When a Ga atom (neighbours O at 1.80, 1.86 and 1.88 Å; H at 1.64 Å; nearest metal Zn at 2.98 Å; 1.64 Å from the defect) at an O vacancy holding two H (charge 0; as two H on metals; the missing O was bonded to 2 Ga and 1 Zn; nearest metals Ga at 1.7 Å, Ga at 1.9 Å, Zn at 3.4 Å, In at 3.9 Å and Ga at 4.1 Å) in low-density amorphous InGaZnO₄ (5.24 g/cm³) is calculated with LAK ΔSCF on r²SCAN geometries (remark: not checked against measurements; a learned potential made the glass), the core-level Ga 2p binding-energy shift (relative to its element's mean in the defect-free film) is 0.16 eV. We ran HSE06 ΔSCF on r²SCAN geometries on a Ga atom (neighbours O at 1.89, 1.92 and 1.97 Å; H at 1.55 Å; nearest metal Ga at 3.12 Å; 1.55 Å from the defect) at interstitial H (charge -1; as H on metal; nearest metals Ga at 1.6 Å, Ga at 2.4 Å, Ga at 2.6 Å, Ga at 2.9 Å and Ga at 2.9 Å) in amorphous Ga2O3 (remark: not checked against measurements; a learned potential made the glass; the structure isn't a minimum in HSE06; usually not the lowest form at this charge; without the cell's charged background, about 0.2 eV higher per unit of positive charge) and found that its core-level Ga 2p binding-energy shift (relative to its element's mean in the defect-free film) is -0.34 eV.